r2SCAN predicts that interstitial O in amorphous InGaZnO4 of low density (5.24 g/cm³) (charge -1, with O bonded to Zn at 1.92 Å, Ga at 2.19 Å, In at 2.27 Å) (remark: a learned potential made the glass; a lower form of another sort isn't counted; the holes would rather be in the valence band) has an atoms-in-molecules (AIM) charge on that oxygen atom of -0.88 e.

rev-vdW-DF2 on r2SCAN+rVV10 geometries gives amorphous SiO2 (over 5 cells of 108 atoms) (remark: a learned potential made the glass) a computed median Eg(Γ), incl. tail states of 5.43 eV.

one-shot HSE06 on r2SCAN+rVV10 orbitals and geometries gives an unsupported 8-cation-layer (101) slab cleaved from ferroelectric o-HfO₂ (Pca21) (polar direction c, surface excess of 1 O per 36 Å² on each side, as peroxo species) (remark: not checked against measurements; it may have no barrier to the lower form; only metastable) an IP − IP_bare (each from the bulk valence band edge and averaged over both faces) of 1.19 eV.